We ran PET-OMat-S (machine-learned potential) on a neutral Ge-on-Te antisite (3-fold site) in SnGe4Se3Te2 in P1 (30-atom cell, from the pure elements) and found that its formation energy is 1.24 eV.

When a neutral Mg vacancy (site 2 of 5) in Mg15Mn in P-6m2 (48-atom cell) is calculated with GGA-PBEsol, the density of states within about 0.4 eV of the Fermi level is 0.459 states/eV per atom, the spin polarisation near the Fermi level is -19.88 %, the net spin moment of the cell is 11.3 μB and the largest spin moment on one atom is 3.876 μB.

When RePtFe2 in #12 is calculated with HSE (remark: not the ground state), the density of states within about 0.4 eV of the Fermi level is 0.551 states/eV per atom, the spin polarisation near the Fermi level is 3.06 % and the largest spin moment on one atom is 3.133 μB.

We ran GGA-PBEsol on a neutral Pb vacancy (VPb) (site 3 of 4) in Pb4Cd3SnSe8 in #6 (supercell of 32 atoms) and found that its calculated gap between filled and empty levels is 0.000 eV and its calculated widest gap near the Fermi level is 0.289 eV.

We ran HSE on the (11-20) surface of AuCu2Sn3 in R-3 (7.3 Å film) and found that its calculated band gap is 0.00 eV.

We ran LDA on titanium monosulfide in #109 and found that its calculated gap between filled and empty levels is 0.000 eV.

We ran r2SCAN+rVV10 on neutral Si on the Pt site (SiPt) in Nb2PtSi2 in #127 (30-site supercell, all Δμ = 0 relative to the elemental phases) (remark: doubtful: it includes the strain energy of another functional's geometry) and found that its formation energy is 2.31 eV.

When La3Rh9B2Ge in #164 is calculated with r²SCAN, the formation energy is -0.69 eV per atom.